Simulation summary

| Formula | Symmetry | System | Functional | Result | observed |
|---|---|---|---|---|---|
| TaMoS2Se2 | P3m1 | at 6 GPa | LDA (VWN) | density of states N(E) averaged over approximately E_F ± 0.2 eV 0.460 states/eV per atom | - |
| cubic V4GeS8 | F-43m, no. 216 | - | r2SCAN | density of states N(E) averaged over approximately E_F ± 0.4 eV 0.317 states/eV per atom; near-E_F spin polarization -61.19 %; maximum local spin moment 1.068 Bohr magnetons | ordered moment = 0.5 μB (for V, neutron diffraction) |
| rhombohedral Sn3ZrS8 | R-3m, no. 166 | under uniaxial strain of +0.8% in the [0001] direction | PBE | lattice parameter a 7.459 Å; cell length c 18.39 Å; crystallographic density D_x 3.956 g/cc; ⟨d_NN⟩ 2.602 Å; shortest bond length from S to its first coordination sphere 2.596 Å; first-shell S bond distance (max.) 2.608 Å | - |
| SnGeSe2 | Cmc21 | +1.6% biaxial strain in the (100) plane | rev-vdW-DF2 | lattice parameter a 5.849 Å; cell length b 5.989 Å; cell length c 12.08 Å; crystallographic density D_x 5.481 g/cc; ⟨d_NN⟩ 2.685 Å; shortest bond length from Se to its first coordination sphere 2.608 Å | - |
| Pb7S4Se3 | R-3m | +0.75% uniaxial strain along [0001] | PBE | volume 28.4 A^3/atom | - |
| O3-sodium cobalt oxide | R-3m, no. 166 | 5 GPa | LDA (VWN) | m_e* 1.07 mₑ | - |
| tungsten telluride | - | 2D sheet | r2SCAN | electron affinity (EA) 3.74 eV | - |
| trigonal VMnSb2 | P-3m1, no. 164 | - | WC | net magnetization 1.05 μB/atom | - |